Computed values

## cubic Y₂O₃ in Ia3̄, no. 206, oxygen-site fluorine (F(O)), total magnetic moment 0 μB for q = +1 and 1 μB for q = 0
HSE06 + one-dimensional multiphonon theory results
remark: from an extrapolated curve; such values missed their lab check badly, and real capture can be far faster
direct multiphonon capture cross-section at 150 K (electron capture at charge +1): 1.4e-14 cm²